Simulation summary

Compound  Space group  Case  Method  RPBE ΔE_ads(*H) [eV]  E_ads of CO (RPBE) [eV]  RPBE-calculated ΔE_ads(H) − ΔE_ads(CO) [eV]
TiRu3Ga3  Cmcm, no. 63  (0 1 0) face, slab: large  RPBE  -0.01  -0.29  0.28